Simulation summary

With r²SCAN, we obtain for Ni at the Σ9 (114)[1-10] symmetric tilt grain boundary in fcc Rh (number of solute atoms per unit GB area = 0.82 nm⁻²) (remark: this method missed its lab check) a segregation energy at the most stable site, relative to the most stable site in bulk Rh (negative = bound) of -0.21 eV.